We ran r²SCAN on NiPdGa [Cm] and found that its nickel 3d density of states at the Fermi energy per eV per nickel atom is 0.63, its palladium 4d density of states at the Fermi energy per eV per palladium atom is 0.16, its gallium 4s density of states at the Fermi energy per eV per gallium atom is 0.042 and its gallium 4p density of states at the Fermi energy per eV per gallium atom is 0.22.
We ran r²SCAN on Ba2Mg4In3Ga [P-4m2] and found that its barium 5d density of states at the Fermi energy per eV per barium atom is 0.75, its indium 5s density of states at the Fermi energy per eV per indium atom is 0.036, its indium 5p density of states at the Fermi energy per eV per indium atom is 0.95, its gallium 4s density of states at the Fermi energy per eV per gallium atom is 0.062 and its gallium 4p density of states at the Fermi energy per eV per gallium atom is 0.69.
When Y3Ga7Al2 [Cmmm] is calculated with r²SCAN, the yttrium 4d density of states at the Fermi energy per eV per yttrium atom is 0.46, the gallium 4s density of states at the Fermi energy per eV per gallium atom is 0.055, the gallium 4p density of states at the Fermi energy per eV per gallium atom is 0.18 and the aluminum 3p density of states at the Fermi energy per eV per aluminum atom is 0.13.
We ran r²SCAN on RhAuZn4 [Immm] and found that its rhodium 4d density of states at the Fermi energy per eV per rhodium atom is 0.43, its gold 5d density of states at the Fermi energy per eV per gold atom is 0.062 and its zinc 3d density of states at the Fermi energy per eV per zinc atom is 0.004.
We ran r²SCAN on Rh4Ir5Pt [C2/m] and found that its rhodium 4d density of states at the Fermi energy per eV per rhodium atom is 1.13, its iridium 5d density of states at the Fermi energy per eV per iridium atom is 0.92 and its platinum 5d density of states at the Fermi energy per eV per platinum atom is 0.80.
When Ti2FePt2CuAl2 [P-4m2] is calculated with r²SCAN, the titanium 3d density of states at the Fermi energy per eV per titanium atom is 0.78, the iron 3d density of states at the Fermi energy per eV per iron atom is 0.85, the platinum 5d density of states at the Fermi energy per eV per platinum atom is 0.23, the copper 3d density of states at the Fermi energy per eV per copper atom is 0.14 and the aluminum 3p density of states at the Fermi energy per eV per aluminum atom is 0.21.
We ran r2SCAN+rVV10 on BiSn4Se7 [Cm] and found that its bismuth 6s density of states at the Fermi energy per eV per bismuth atom is 0.047, its bismuth 6p density of states at the Fermi energy per eV per bismuth atom is 0.24, its tin 5s density of states at the Fermi energy per eV per tin atom is 0.29, its tin 5p density of states at the Fermi energy per eV per tin atom is 0.066 and its selenium 4p density of states at the Fermi energy per eV per selenium atom is 0.37.
We ran r²SCAN on YSc2SiC [P4/mmm] and found that its yttrium 4d density of states at the Fermi energy per eV per yttrium atom is 0.56, its scandium 3d density of states at the Fermi energy per eV per scandium atom is 0.77, its silicon 3p density of states at the Fermi energy per eV per silicon atom is 0.015 and its carbon 2p density of states at the Fermi energy per eV per carbon atom is 0.032.
When CaRuN3 [P2/m] is calculated with r²SCAN, the calcium 3d density of states at the Fermi energy per eV per calcium atom is 0.13, the ruthenium 4d density of states at the Fermi energy per eV per ruthenium atom is 1.08 and the nitrogen 2p density of states at the Fermi energy per eV per nitrogen atom is 0.21.
When HfCuIn [Cmcm] is calculated with r²SCAN, the hafnium 5d density of states at the Fermi energy per eV per hafnium atom is 0.86, the copper 3d density of states at the Fermi energy per eV per copper atom is 0.072, the indium 5s density of states at the Fermi energy per eV per indium atom is 0.017 and the indium 5p density of states at the Fermi energy per eV per indium atom is 0.17.
When Zr2FePdCu2In2 [P-4m2] is calculated with r²SCAN, the zirconium 4d density of states at the Fermi energy per eV per zirconium atom is 0.94, the iron 3d density of states at the Fermi energy per eV per iron atom is 0.58, the palladium 4d density of states at the Fermi energy per eV per palladium atom is 0.14, the copper 3d density of states at the Fermi energy per eV per copper atom is 0.18, the indium 5s density of states at the Fermi energy per eV per indium atom is 0.010 and the indium 5p density of states at the Fermi energy per eV per indium atom is 0.29.
When YAuGe [P-62m] is calculated with r²SCAN, the yttrium 4d density of states at the Fermi energy per eV per yttrium atom is 0.23, the gold 5d density of states at the Fermi energy per eV per gold atom is 0.024, the germanium 4s density of states at the Fermi energy per eV per germanium atom is 0.003 and the germanium 4p density of states at the Fermi energy per eV per germanium atom is 0.075.
We ran r²SCAN on La3Au2Zn9 [Immm] and found that its lanthanum 5d density of states at the Fermi energy per eV per lanthanum atom is 1.28, its lanthanum 4f density of states at the Fermi energy per eV per lanthanum atom is 0.11, its gold 5d density of states at the Fermi energy per eV per gold atom is 0.079 and its zinc 3d density of states at the Fermi energy per eV per zinc atom is 0.010.
We ran r²SCAN on La2Ag4InAl3 [P-4m2] and found that its lanthanum 5d density of states at the Fermi energy per eV per lanthanum atom is 1.27, its lanthanum 4f density of states at the Fermi energy per eV per lanthanum atom is 0.094, its silver 4d density of states at the Fermi energy per eV per silver atom is 0.088, its indium 5s density of states at the Fermi energy per eV per indium atom is 0.034, its indium 5p density of states at the Fermi energy per eV per indium atom is 0.44 and its aluminum 3p density of states at the Fermi energy per eV per aluminum atom is 0.69.
We ran r2SCAN+rVV10 on Na3InBi2 [P2_1/c] and found that its indium 5s density of states at the Fermi energy per eV per indium atom is 0.00, its indium 5p density of states at the Fermi energy per eV per indium atom is 0.00, its bismuth 6s density of states at the Fermi energy per eV per bismuth atom is 0.00 and its bismuth 6p density of states at the Fermi energy per eV per bismuth atom is 0.007.
We ran r²SCAN on TaGa2Al [I4/mmm] and found that its tantalum 5d density of states at the Fermi energy per eV per tantalum atom is 0.46, its gallium 4s density of states at the Fermi energy per eV per gallium atom is 0.013, its gallium 4p density of states at the Fermi energy per eV per gallium atom is 0.041 and its aluminum 3p density of states at the Fermi energy per eV per aluminum atom is 0.017.